Calculated properties

As1 C3 Hf2 Ta2 (P63/mmc), rich: C
functional: GGA-PBEsol
surface formation energy of the most favourable termination of the easiest face at the C-rich extreme: 0.80 J/m²
work function of the most stable termination of the lowest-energy surface in the C-rich limit: 5.21 eV